crystal & symmetry & case & theory & remark & net magnetic moment μ [μB/atom] \\
\hline
tetragonal Fe₂RhPd & P4/mmm & - & GGA-PBE & not the ground state & 1.69 \\
hexagonal TiCoGe & P6̄2m & -0.8% biaxial strain in the (0001) plane & GGA-PBEsol & - & 0.00 \\
hexagonal AuCo₄In₃ & P6̄m2 & - & GGA-PBEsol & - & 0.86 \\
tetragonal FeNiB₂ & I4̄m2 & -3.6% biaxial strain in the (001) plane & GGA-PBEsol & - & 0.31 \\
rhombohedral YBiCr₂O₆ & R3 & - & r2SCAN meta-GGA & - & 0.60 \\
MnTe & P63/mmc & at 6 GPa & rSCAN & - & 0.00 \\
rhombohedral Fe₆TeSe₅ & R3 & at 8 GPa & RPBE & - & 0.00 \\
CsCl-type NiMn & - & on the lattice of NiTi & LDA+SOC & - & 2.17 \\
TiMn₂ Laves phase & - & -1.2% biaxial strain in the (0001) plane & r2SCAN meta-GGA & - & 1.55 \\
tetragonal MnRu₂Al & I4/mmm & - & r²SCAN+rVV10 & - & 0.00 \\
tetragonal Fe₂CoNi₅ & P4/mmm & - & GGA-PBEsol & - & 1.31 \\
tetragonal CrTaO₄ & I4₁md & spins ferromagnetic & PBE0 & - & 0.50 \\